Simulation summary

When Cd2Zn2S3Se [P3m1] ((0001) biaxial strain, ε_∥ = +3%, ε_⊥ = 0) is calculated with DFT-PBEsol (remark: doubtful), the energy relative to the unstrained cell is 16.28 meV/atom.